First-principles data

According to r2SCAN meta-GGA, corundum-type In2O3 (space group R-3c, no. 167) (shear strain of +2.25% between the [1-100] and [11-20] directions) has an energy relative to the unstrained structure of 1.475 meV/atom and a shear stress of 1.585 GPa.
At the SevenNet-l3i5 (machine-learned potential) level, CrPd3 (space group I4/mmm, no. 139) (ε_biax = -2.4% in the (001) plane) shows an energy relative to the unstrained structure of 9.977 meV/atom and an average in-plane stress (σ_xx + σ_yy)/2 (tensile > 0) of -4.823 GPa.
At the MACE-MPA-0 (machine-learned potential) level, USn (space group R-3m, no. 166) (uniaxial [0001] strain of +1.6%) shows an energy relative to the unstrained structure of 4.055 meV/atom and a uniaxial stress (tension positive) of 3.317 GPa.
At the MACE-MPA-0 (machine-learned potential) level, NbGe2 (space group I4/mmm) (-0.75% biaxial strain in the (001) plane) shows an energy relative to the unstrained structure of 1.671 meV/atom and an average in-plane stress (σ_xx + σ_yy)/2 (tensile > 0) of -2.164 GPa.
At the vdW-DF2 level, NaAgCdSeS (space group P3m1) (-1.5% uniaxial strain along [1-100]) shows an energy relative to the unstrained structure of 0.538 meV/atom and a uniaxial stress (tension positive) of -0.416 GPa.
At the SevenNet-l3i5 (machine-learned potential) level, Ti2AlC MAX phase (space group P63/mmc) (+4.5% biaxial strain in the (10-10) plane) shows an energy relative to the unstrained structure of 41.17 meV/atom and an average in-plane stress (σ_xx + σ_yy)/2 (tensile > 0) of 9.810 GPa.
According to HSE12s, InAlPSb (space group P2_1/m, no. 11) (ε_biax = -2% in the (001) plane) (remark: doubtful) has an energy relative to the unstrained structure of 6.795 meV/atom.
According to MACE-MPA-0 (machine-learned potential), Ru3Al2Si (space group Cmmm, no. 65) (ε_biax = +4.5% in the (100) plane) has an energy relative to the unstrained structure of 59.86 meV/atom and an average in-plane stress (σ_xx + σ_yy)/2 (tensile > 0) of 14.20 GPa.
At the DFT (PBEsol) level, Sn5Ge10Pb (space group P3m1, no. 156) (ε_biax = +1% in the (0001) plane) (remark: doubtful) shows an energy relative to the unstrained structure of 1.842 meV/atom.
At the SevenNet-0 (machine-learned potential) level, SrCu2O4 (space group I41/a) (+3.6% shear strain between [110] and [001]) shows an energy relative to the unstrained structure of 1.902 meV/atom and a shear stress of 1.359 GPa.
According to PET-MAD-S 1.6 (machine-learned potential), Cu2ZnO4 (space group I4_1/a, no. 88) (ε_biax = -2.4% in the (001) plane) has an energy relative to the unstrained structure of 10.87 meV/atom and an average in-plane stress (σ_xx + σ_yy)/2 (tensile > 0) of -7.759 GPa.
At the PET-OMat-S (machine-learned potential) level, ScInAl2N4 (space group P3m1, no. 156) (uniaxial [0001] strain of -3%) shows an energy relative to the unstrained structure of 7.537 meV/atom and a uniaxial stress (tension positive) of -5.822 GPa.
At the r2SCAN meta-GGA level, Mg2Cu3SbO6 (space group R-3c, no. 167) (-2.4% (10-10) biaxial strain, out-of-plane dimension fixed) shows an energy relative to the unstrained structure of 19.08 meV/atom and an average in-plane stress (σ_xx + σ_yy)/2 (tensile > 0) of -10.95 GPa.
At the AM05 level, černýite (Cu2CdSnS4) (uniaxial [110] strain of -1%) shows an energy relative to the unstrained structure of 0.529 meV/atom and a uniaxial stress (tension positive) of -0.782 GPa.
According to Stillinger-Weber (force field), Cd4ZnHgSe5Te (space group Cm, no. 8) (uniaxial [001] strain of -3%) has an energy relative to the unstrained structure of 5.395 meV/atom and a uniaxial stress (tension positive) of -2.054 GPa.
According to SevenNet-0 (machine-learned potential), hexagonal Tb2O3 (ε_biax = +1% in the (0001) plane) has an energy relative to the unstrained structure of 2.213 meV/atom and an average in-plane stress (σ_xx + σ_yy)/2 (tensile > 0) of 2.495 GPa.
According to MACE-MPA-0 (machine-learned potential), Mg2Ti2Ir2InAl (space group P-4m2, no. 115) (+1% (001) biaxial strain, out-of-plane dimension fixed) has an energy relative to the unstrained structure of 3.112 meV/atom and an average in-plane stress (σ_xx + σ_yy)/2 (tensile > 0) of 3.019 GPa.
According to MACE-MPA-0 (machine-learned potential), 4H-Ge (shear strain of +1.5% between the [0001] and [11-20] directions) has an energy relative to the unstrained structure of 0.657 meV/atom and a shear stress of 0.596 GPa.
According to rMS-RPBEl, La2CoNiCu2Si4 (space group P4mm, no. 99) (ε_biax = +3% in the (110) plane) has an energy relative to the unstrained structure of 15.84 meV/atom and an average in-plane stress (σ_xx + σ_yy)/2 (tensile > 0) of 5.296 GPa.
According to DFT (PBEsol), BaNiO3 (space group P63mc) (+0.75% biaxial strain in the (0001) plane) has an energy relative to the unstrained structure of 0.815 meV/atom and an average in-plane stress (σ_xx + σ_yy)/2 (tensile > 0) of 1.594 GPa.
At the DFT (PBEsol) level, Ta2Co (space group I4/mcm, no. 140) (ε_biax = -1% in the (110) plane) shows an energy relative to the unstrained structure of 3.241 meV/atom and an average in-plane stress (σ_xx + σ_yy)/2 (tensile > 0) of -3.377 GPa.
At the r2SCAN meta-GGA level, MgAl10O16 (space group R3m, no. 160) (uniaxial [1-100] strain of -1.6%) shows an energy relative to the unstrained structure of 2.630 meV/atom and a uniaxial stress (tension positive) of -5.449 GPa.
At the EAM (force field) level, orthorhombic TaNi3 (uniaxial [100] strain of -2%) shows an energy relative to the unstrained structure of 3.357 meV/atom and a uniaxial stress (tension positive) of -4.327 GPa.
At the GAM level, K2AgCl (space group Cmcm, no. 63) (shear strain of +6.75% between the [001] and [100] directions) shows an energy relative to the unstrained structure of 4.789 meV/atom and a shear stress of 0.621 GPa.